First-principles data

compound	space group	system	theory	remark	calculated maximum bandgap in the neighbourhood of the Fermi energy [eV]	calculated electronic gap between occupied and empty levels [eV]
trigonal CdZn₂Te₃	P3m1	neutral missing Zn atom (site 4 of 4), 36-atom host supercell	PBEsol	doubtful: the moment doesn't fit the electron count, so bands are partly filled on this k-mesh	0.690	0.000